## Al₂Co [P-62m]
DFT-r2SCAN results
formation energy: -0.33 eV/atom

## Zn₁₁MnY [C2/m]
DFT-r2SCAN results
formation energy: -0.21 eV/atom